First-principles data

## InLiK2As2 (Cmce), arsenic interstitial
r²SCAN+rVV10 with HSE06 band edges results
unpaired electrons (charge +1): 0.00
unpaired electrons (charge 0): 1
unpaired electrons (charge -1): 0.00

## GeSiS3 (P2_1/c), sulfur on the silicon site
r²SCAN+rVV10 with HSE06 band edges results
unpaired electrons (charge +2): 0.00
unpaired electrons (charge +1): 1
unpaired electrons (charge 0): 0.00
unpaired electrons (charge -1): 1
unpaired electrons (charge -2): 0.00
unpaired electrons (charge -3): 1

## SnPt2S6 (C2/m), fluorine substituting for sulfur, site 4i at 0.33 0 0.9
r²SCAN+rVV10 with HSE06 band edges results
unpaired electrons (charge +1): 0.00
unpaired electrons (charge 0): 1
unpaired electrons (charge -1): 0.00

## Mg2SeS (R-3m), Li on Mg's site
r²SCAN with HSE06 band edges results
remark: further charges may be stable
unpaired electrons (charge 0): 1
unpaired electrons (charge -1): 0.00

## Nb2OF8 (P2/c), interstitial H
r²SCAN+rVV10 with HSE06 band edges results
unpaired electrons (charge +1): 0.00
unpaired electrons (charge 0): 1
unpaired electrons (charge -1): 0.00

## Be3SrO4 (P-62c), beryllium interstitial
r²SCAN with HSE06 band edges results
unpaired electrons (charge +2): 0.00
unpaired electrons (charge +1): 1
unpaired electrons (charge 0): 0.00
unpaired electrons (charge -1): 1

## barium calcium tungstate (Ba2CaWO6) (I4/m), potassium substituting for barium
r²SCAN with HSE06 band edges results
unpaired electrons (charge +1): 0.00
unpaired electrons (charge 0): 1
unpaired electrons (charge -1): 0.00

## Cd3O2S (Cc), nitrogen substituting for oxygen, site 4a at 0.41 0.26 0.64
r²SCAN with HSE06 band edges results
remark: further charges may be stable
unpaired electrons (charge 0): 1

## barium titanate (BaTiO3) (C222_1), niobium substituting for titanium, site 4a at 0.03 0 0
r²SCAN with HSE06 band edges results
remark: further charges may be stable
unpaired electrons (charge +1): 0.00
unpaired electrons (charge 0): 1

## ZnMg3Se4 (P-43m), magnesium interstitial
r²SCAN+rVV10 with HSE06 band edges results
unpaired electrons (charge +2): 0.00
unpaired electrons (charge +1): 1
unpaired electrons (charge 0): 0.00

## HgMg4S5 (R3m), vacant magnesium site, site 3a at 0 0 0
r²SCAN with HSE06 band edges results
unpaired electrons (charge +2): 0.00
unpaired electrons (charge -1): 1
unpaired electrons (charge -2): 0.00

## InAsSe3 (C2/m), nickel substituting for arsenic
r²SCAN+rVV10 with HSE06 band edges results
remark: further charges may be stable
unpaired electrons (charge +3): 0.00
unpaired electrons (charge -1): 2

## SrGa2Ge2O8 (P21/c), Mg on Ga's site, site 4e at 0.43 0.08 0.73
r²SCAN with HSE06 band edges results
unpaired electrons (charge +1): 2
unpaired electrons (charge 0): 1
unpaired electrons (charge -1): 0.00

## Ca4AsPO (I4mm), vacant arsenic site
r²SCAN with HSE06 band edges results
remark: further charges may be stable
unpaired electrons (charge +3): 0.00
unpaired electrons (charge +2): 1
unpaired electrons (charge +1): 0.00

## sulvanite-type copper vanadium telluride (P-43m), copper interstitial
r²SCAN+rVV10 with HSE06 band edges results
unpaired electrons (charge +1): 0.00
unpaired electrons (charge 0): 1

## majindeite (Mo3Mg2O8), hydrogen interstitial
r²SCAN with HSE06 band edges results
unpaired electrons (charge +1): 0.00
unpaired electrons (charge 0): 1
unpaired electrons (charge -1): 0.00

## InTaP2O12S (Cc), fluorine substituting for oxygen, site 4a at 0.49 0.4 0.68
r²SCAN with HSE06 band edges results
remark: further charges may be stable
unpaired electrons (charge +1): 0.00
unpaired electrons (charge 0): 1

## CdMgSi2P4 (I-4), oxygen substituting for phosphorus
r²SCAN with HSE06 band edges results
unpaired electrons (charge +1): 0.00
unpaired electrons (charge 0): 1
unpaired electrons (charge -1): 0.00

## SrBi2O6 (P-31m), O vacancy
r²SCAN with HSE06 band edges results
unpaired electrons (charge +2): 0.00
unpaired electrons (charge +1): 1
unpaired electrons (charge 0): 0.00

## Sr3AlSb3 (Cmce), Sb vacancy, site 16g at 0.16 0.21 0.62
r²SCAN+rVV10 with HSE06 band edges results
remark: further charges may be stable
unpaired electrons (charge +2): 1
unpaired electrons (charge +1): 0.00

## Hf2CuLaN4 (Cmcm), magnesium substituting for lanthanum
r²SCAN with HSE06 band edges results
remark: further charges may be stable
unpaired electrons (charge 0): 1
unpaired electrons (charge -1): 0.00

## Y3ScO6 (Ia-3), interstitial Y
r²SCAN with HSE06 band edges results
remark: further charges may be stable
unpaired electrons (charge +3): 0.00
unpaired electrons (charge +2): 1
unpaired electrons (charge +1): 0.00

## indium gallium zinc oxide (ZnInGaO4) (R3m), antimony substituting for gallium
r²SCAN with HSE06 band edges results
unpaired electrons (charge +2): 0.00
unpaired electrons (charge +1): 1
unpaired electrons (charge 0): 0.00

## Ba2P2Se6 (P21/c), Cl on Se's site, site 4e at 0.15 0.2 0.96
r²SCAN+rVV10 with HSE06 band edges results
unpaired electrons (charge +1): 0.00
unpaired electrons (charge 0): 1
unpaired electrons (charge -1): 0.00

## AgSnO5As (C2/c), manganese substituting for tin
r²SCAN with HSE06 band edges results
remark: further charges may be stable
unpaired electrons (charge 0): 3
unpaired electrons (charge -1): 4

## normal spinel magnesium indium sulfide, tin substituting for indium
r²SCAN with HSE06 band edges results
unpaired electrons (charge +1): 0.00
unpaired electrons (charge 0): 1
unpaired electrons (charge -1): 0.00

## β-silicon nitride, zinc substituting for silicon
r²SCAN with HSE06 band edges results
remark: further charges may be stable
unpaired electrons (charge 0): 2
unpaired electrons (charge -1): 1
unpaired electrons (charge -2): 0.00

## ZnCaBaP2 (Cmc2_1), vacant phosphorus site, site 4a at 0 0.45 0.51
r²SCAN+rVV10 with HSE06 band edges results
remark: further charges may be stable
unpaired electrons (charge +2): 1
unpaired electrons (charge +1): 0.00

## NbSr2N3 (C2/c), vacant nitrogen site, site 8f at 0.17 0.34 0.37
r²SCAN with HSE06 band edges results
remark: further charges may be stable
unpaired electrons (charge +3): 0.00
unpaired electrons (charge +2): 1
unpaired electrons (charge +1): 0.00
unpaired electrons (charge 0): 1

## MgTi2O2(PO4)2 (P21/c), Ti vacancy
r²SCAN with HSE06 band edges results
unpaired electrons (charge +3): 1
unpaired electrons (charge +2): 0.00
unpaired electrons (charge +1): 1
unpaired electrons (charge 0): 0.00
unpaired electrons (charge -1): 1
unpaired electrons (charge -2): 0.00

## MgAg2SiS4 (I-4), magnesium on the silicon site
r²SCAN with HSE06 band edges results
unpaired electrons (charge 0): 2
unpaired electrons (charge -1): 1
unpaired electrons (charge -2): 0.00

## mazorite (barium phosphate), potassium substituting for barium, site 6c at 0 0 0.21
r²SCAN with HSE06 band edges results
remark: further charges may be stable
unpaired electrons (charge 0): 1
unpaired electrons (charge -1): 0.00